| Crystal | Case | Theory | Remark | Result |
|---|---|---|---|---|
| bare Ru(0001) slab | reaction Ru(tmm)(CO)3 → C7H5O3Ru* + H* (by C-H scission; Ru(tmm)(CO)3 = tricarbonyl(trimethylenemethane)ruthenium) at a full inhibitor layer of methanethiol (bound by MeSH → CH3S* + ½ H2; 6.3 per nm²), less one molecule per cell,, surface cell area 1.57 nm² | r2SCAN+rVV10 | an unconfirmed saddle; the inhibitors move aside, over an unknown barrier | transition-state C–H distance (reacting atoms) 1.55 Å; transition-state H–Ru distance (reacting atoms) 1.65 Å; transition-state C–Ru distance (reacting atoms) 2.16 Å |
| bare W(110) slab | reaction HfCp(OMe)3 → C8H13HfO3* + H* (by C-H scission; HfCp(OMe)3 = (cyclopentadienyl)trimethoxohafnium) at a full inhibitor layer of butanethiol (bound by BuSH → C4H9* + S* + ½ H2; 2.7 per nm²), surface cell area 1.48 nm² | r2SCAN+rVV10 | - | transition-state C–H distance (reacting atoms) 1.56 Å; transition-state H–W distance (reacting atoms) 1.81 Å; transition-state C–W distance (reacting atoms) 2.53 Å |